DFT results

When CdAl12O19 [P63/mmc] is calculated with DD-r2SCANH with spin-orbit coupling, the energy by which the lowest direct gap exceeds the band gap with the DD-r2SCANH functional is 0.00 eV.

We ran DFT-r2SCAN on the half-Heusler TaRuSb (110) surface and found that its E_surf is 2.04 J m⁻².

We ran Boltzmann equation in r2SCAN on TaVO4 [I4_1md] (remark: without scattering by spins) and found that its ratio of κL in the most conductive direction to that in the least conductive at 300 K (Boltzmann transport, r²SCAN) is 1.05, its lowest directional κL at 300 K (r2SCAN, phonon BTE) is 10.60 W m⁻¹ K⁻¹ and its average lattice thermal conductivity at 300 K (r2SCAN) is 10.9 W m⁻¹ K⁻¹.

When BaSrLuBiO6 [Pc] is calculated with DFT-r2SCAN, the total (electronic + ionic) dielectric constant is 20.2.

We ran DFT-r2SCAN on HfTi2N4 [Cmcm] (remark: without scattering by electrons; metallic, and in good metals electrons carry most of the heat; the lattice part leaves out scattering by electrons, so may be too high) and found that its κ_lat along the a axis at 300 K from the phonon Boltzmann equation in r2SCAN is 13.77 W m⁻¹ K⁻¹, its b-axis κl at T = 300 K obtained by solving the BTE with the r²SCAN functional is 5.30 W m⁻¹ K⁻¹, its lattice thermal conductivity along [001] at 300 K obtained by solving the BTE with r2SCAN force constants is 5.16 W m⁻¹ K⁻¹, its directionally averaged lattice thermal conductivity κl at 300 K for a monoisotopic composition (Peierls–Boltzmann equation, r2SCAN) is 8.12 W m⁻¹ K⁻¹ and its phonon thermal conductivity κph in the direction where it is highest, from the Boltzmann equation with r2SCAN at 300 K is 13.77 W m⁻¹ K⁻¹.

We ran G0W0 from r2SCAN on Ca2Ti3O8 [C2/m] and found that its calculated smallest direct gap from G0W0 with spin-orbit coupling is 5.07 eV and its calculated minimum direct gap minus fundamental gap from G0W0 with spin-orbit coupling is 0.18 eV.

We ran DFT-r2SCAN on the (11-20) surface of SmAg2Zn3 [P6/mmm] and found that its E_surf is 1.14 J m⁻².

We ran r2SCAN+DMFT at 600 K with no U on the anions, paramagnetic, from the conductivity under 0.5 eV on SmTi4N6 [Cmcm] and found that its plasma energy from the DMFT conductivity integrated up to 0.5 eV is 2.61 eV.

We ran DFT-r2SCAN on TiCuGeAs [P4/nmm] and found that its CIELAB a* − b* is 1.3.

When DyCu4In [F-43m] is calculated with DFT-r2SCAN, the D_calc is 9.59 g cm⁻³, the E_hull (compound itself excluded from the hull) is -35 meV/atom and the density of states at the Fermi energy is 0.04 per eV per atom.

When Ba2S3 [C2/c] is calculated with DFT-r2SCAN, the high-frequency dielectric constant ε∞ (r2SCAN) is 4.76.

When Y3MoO6 [R-3] is calculated with r2SCAN+U, the net magnetization is 0.00 Bohr magnetons per atom.

When Rb2MgSiTe4 [I-42m] is calculated with perturbation theory (r2SCAN), the ε∞ (AMSET input) is 5.2.

When rhodarsenide (Rh2As) is calculated with DFT-PBEsol, the rigidity modulus is 50 GPa and the Young's modulus is 140 GPa.

When Sc4TaN5 [Immm] is calculated with DFT-r2SCAN, the line resistivity at 8 nm linewidth and 300 K (square cross-section, r2SCAN) is 37.3 uOhm cm.

When ZnSc2Se4 spinel is calculated with HSEsol, the atomic volume is 23.2 Å3/atom.

We ran DFT-r2SCAN on the (14-50) surface of V6Mo [R-3] and found that its E_surf is 2.72 J m⁻².

When LaAs2 [P21/c] is calculated with r2SCAN+rVV10, the E_form is -1.25 eV per atom.

We ran Meep, on r2SCAN on ordered In0.75Ga0.25Bi [P-43m] and found that its WGP ER (λ = 193 nm) is 6.5 dB and its transmission of the wire grid at 193 nm is 26 %.

When Ho2SeS2 [Immm] is calculated with DFT-HSE06 (remark: 4f levels left out), the calculated band gap is 2.72 eV.

When Sr4Nb2O9 [P-3c1] is calculated with DFT-r2SCAN, the total (electronic + ionic) dielectric constant is 14.7.

We ran Boltzmann equation in the hybrid HSE06 on CaSc2Te4 [P2/m] and found that its coherence fraction κC/κL at 300 K (HSE06, BTE) is 3.48 %, its HSE06 Boltzmann-transport lattice thermal conductivity anisotropy (highest/lowest direction) at 300 K is 2.30, its smallest principal value of the HSE06 BTE lattice thermal conductivity tensor at 300 K is 2.09 W m⁻¹ K⁻¹, its HSE06 average phonon linewidth-to-frequency ratio at 300 K is 1.9 % and its orientationally averaged κph at T = 300 K from the BTE with HSE06 force constants is 3.70 W m⁻¹ K⁻¹.

We ran DFT-r2SCAN on Mg2Ag6Sb [P4_2/mnm] (element: Sb) and found that its range of ¹²¹Sb isomer shifts across sites is 0.00 mm/s and its quadrupolar coupling at the ¹²¹Sb nucleus is 8.36 mm/s.

When chalcopyrite BeSnP2 is calculated with PBEsol, with HSE06's band energies, the hole weighted mobility μw (mobility × DOS mass^(3/2)) is 130 cm²/Vs and the μp in the basal plane of a uniaxial (tetragonal, trigonal or hexagonal) crystal is 460 cm²/Vs.